DFT results

Task: estimate the GGA-PBE result for CsCl-type RuAl.
Answer: elastic stiffness coefficient c33 317 GPa, elastic stiffness coefficient c44 124 GPa and elastic stiffness coefficient c66 124 GPa